Calculated properties

compound  symmetry  system  experiment  method  result
Sn3Th5  I4/mcm, no. 140  (101)-oriented surface  -  PBE  work function Φ 3.44 eV
Ru: the Ru(0001) surface with 3 N and 3 H added, and 1 Ru removed, structure c7ea86  -  -  -  r2SCAN  net change in energy since the start -0.27 eV
AuNi2Mg3La3  Pnma, no. 62  (010)-oriented surface, spin-unpolarized  -  r2SCAN  surface energy per unit area 0.94 J/m^2
IrNaSe2  R-3m, no. 166  -  -  HSE06  theoretical bandgap 1.75 eV
K2NiF4-type TiSr2O4  -  -  density = 4.7 g/cm³  r2SCAN  mass density 5.01 g cm⁻³; energy above the convex hull of competing phases -11 meV atom⁻¹; E_coh per atom 6.15 eV atom⁻¹
MoS2: monolayer MoS2 with 1 Cl, 1 N and 1 H added, and 1 S removed, structure b94105  -  -  -  Ours   (PBEsol)  net change in energy since the start -1.57 eV
Y3CNF2  P2/m  -  -  r2SCAN  magnetic moment 0.00 Bohr magnetons per atom
NaCl·H2O  Pmma, no. 51  -  -  r2SCAN+rVV10  atomic volume 13.7 Å3/atom
CuZr5Sb3  P6_3/mcm, no. 193  (21-30)-oriented surface  -  r2SCAN  work function Φ 3.99 eV
Th3CN2  Immm, no. 71  (001)-oriented surface  -  r2SCAN  work function Φ 1.98 eV
CuBTe2  I-42d, no. 122  (110)-oriented surface  -  HSE06, with the vacuum from r2SCAN+rVV10  ionisation energy calculated with HSE06 4.87 eV; E_vac − E_CBM (HSE06, most stable face) 3.08 eV
Zn4B6O13  I-43m, no. 217  -  -  r2SCAN  hydrogenic donor ionization energy ED 221.76 meV; effective donor Bohr radius aD 4.6 Å; static permittivity εs in the screened Coulomb potential of a point charge 7.4
BiSb  R3m, no. 160  -  -  r2SCAN+rVV10  magnetic moment 0.00 Bohr magnetons per atom
ZrCu2Cd  Fm-3m  -  -  PBE  magnetic moment 0.00 Bohr magnetons per atom
Re4YSi2  Cmmm, no. 65  (010)-oriented surface  -  PBE  surface energy per unit area 1.68 J/m^2
half-Heusler PtMgSb  F-43m, no. 216  (331)-oriented surface  -  r2SCAN  surface energy per unit area 0.99 J/m^2